First-principles data

amorphous InGaZnO4, Zn atom (bonded to 5 O; 3.93 Å from the defect) at an O vacancy holding two H (charge +2; as one H on metal and a hydroxyl; the missing O was bonded to 1 In and 2 Ga; nearest metals Ga at 1.9 Å, Ga at 2.1 Å, In at 2.3 Å, Zn at 2.9 Å and Zn at 3.1 Å); LAK on r²SCAN geometries (remark: such values missed their lab check; a learned potential made the glass; includes a lasting rearrangement of the glass); zinc-67 quadrupolar coupling C_Q: 19.1 MHz
amorphous indium zinc oxide with an atomic In:Zn ratio of 1:3, Zn atom (bonded to 4 O at 1.96 to 2.07 Å), sample 4, generated by quenching, no defect introduced; r²SCAN with semicore states (remark: such values missed their lab check; a learned potential made the glass); zinc-67 quadrupolar coupling C_Q: 34.9 MHz